FePtPd3Ni3 (P-4m2), Al substituting for Ni (next to 4 Ni, 4 Pd and 4 Pt), 1 in 12 by DFT-PBEsol -> average DOS within approximately ±0.4 eV of the Fermi level 1.162 states/eV per atom, spin polarisation near the Fermi level -43.38 %, total spin magnetic moment of the cell 23.27 μB, maximum atom-resolved spin moment 3.138 μB
VO3 (C2/m) by r2SCAN+D3(BJ) -> lattice parameter a 11.61 Å, unit cell dimension b 3.590 Å, c 10.62 Å, cell angle beta (conventional cell) 93.91 °
orthorhombic AgCNS (Pnnm, no. 58), lead replacing silver (Pb_{Ag}), 1 in 8 by PBEsol+D3(BJ) -> total spin magnetic moment of the cell 1.001 μB, maximum atom-resolved spin moment 0.254 μB
Sc2AuGa3 (P3m1, no. 156), (11-20) face, 6.5 Å film by DFT (r2SCAN) -> work function φ 4.29 eV
Y4Sb3S (Cmmm), neutral Y interstitial, 32-atom cell by hybrid DFT (HSE06) -> average DOS within approximately ±0.4 eV of the Fermi level 0.296 states/eV per atom
MnFe2Al3 (P4/mmm), (101) surface, 5.4 Å film by DFT-PBEsol -> work function φ 4.28 eV
CaY2Te3 (P-3m1, no. 164), (11-20) face, 4.4 Å film by DFT (r2SCAN) -> average nearest-neighbor distance ⟨dNN⟩ 2.973 Å, film thickness measured between the outermost atomic centers 3.161 Å, shortest interatomic contact 2.964 Å
BaGeAs (P-6m2), (11-20) surface, 4.6 Å film by hybrid DFT (HSE06) -> average DOS within approximately ±0.2 eV of the Fermi level 0.315 states/eV per atom
CrMn2Al (P4/mmm, no. 123), gallium replacing aluminum (Ga_{Al}), 25% Ga by DFT (r2SCAN) (remark: doubtful) -> lattice parameter a 3.104 Å, c 5.964 Å, doped-site bond distance d_avg, averaged over the 14 nearest neighbours 2.843 Å, relative change in volume per atom 0.090 %
Rh2InSn (I4/mmm) by DFT (r2SCAN) -> E_form -0.41 eV atom⁻¹
AgGa6Sn (P4/mmm, no. 123), magnesium replacing silver (Mg_{Ag}), 1 in 4 by r2SCAN+SOC -> energy of substitution -0.57 eV
CaPb4Te5 (I4/m, no. 87) by SG4 (remark: doubtful: it includes the strain energy of another functional's geometry) -> E_form -0.58 eV atom⁻¹
Ti3Ta2C4 (C2/m, no. 12) by SCAN+rVV10 -> average DOS within approximately ±0.2 eV of the Fermi level 0.299 states/eV per atom
PtNi5Al6 (Pmmm), neutral Al vacancy (next to 6 Al and 8 Ni), 24-atom cell, from the pure elements by SOGGA11 (remark: doubtful: it includes the strain energy of another functional's geometry) -> defect formation energy 1.88 eV
CsRbMgMnF6 (Pmmm, no. 47) by DFT (r2SCAN) -> G_VRH 40.03 GPa, VRH-averaged elastic modulus E 101.8 GPa, maximum atom-resolved spin moment 4.624 μB, mixing energy relative to Rb2MgMnF6 and Cs2MgMnF6 in the P4/mmm structure 2.063 meV atom⁻¹, ν_VRH 0.271, longitudinal wave speed cL in a polycrystal 5.251 km s⁻¹
Rb2RuCl4Br2 (I4/mmm), (100) surface, 10.7 Å film by hybrid DFT (HSE06) -> theoretical bandgap energy 1.56 eV
Ca5Mg (P4/mmm, no. 123), (110) face, 5.6 Å film by DFT (r2SCAN) -> work function φ 2.76 eV
Ti2VSi2 (P4/mbm), As substituting for Si, 1 in 12 by BLYP -> average DOS within approximately ±0.4 eV of the Fermi level 0.634 states/eV per atom
KNa2ScI6 (R3, no. 146), neutral iodine vacancy (V_{I}) (site 2 of 2), 30-atom cell by DFT-PBEsol -> total spin magnetic moment of the cell 1 μB, maximum atom-resolved spin moment 0.460 μB
Rh3CoNi12 (P4/mmm, no. 123) by DFT-PBEsol -> E_form 0.04 eV atom⁻¹
Cd2SSe (Pmm2, no. 25), gallium replacing cadmium (Ga_{Cd}) (site 5 of 6), 1 in 16 by r2SCAN+SOC (remark: doubtful: it includes the strain energy of another functional's geometry) -> energy of substitution 1.05 eV
NaAgGa2S4 (I-4, no. 82), neutral gallium vacancy (V_{Ga}) (site 1 of 2), 32-atom cell by DFT (r2SCAN) -> mean outward displacement of first-shell atoms from the defect site -0.090 Å, maximum host-atom displacement 0.145 Å
Ba5LaO6 (C2/m, no. 12) by r2SCAN+D3(BJ)-ATM -> average DOS within approximately ±0.4 eV of the Fermi level 0.193 states/eV per atom
lead(II,IV) oxide (Pb3O4) (P4_2/mbc, no. 135), zirconium replacing lead (Zr_{Pb}) (6-fold site), 1 in 12 by r2SCAN+rVV10 -> energy of substitution -7.57 eV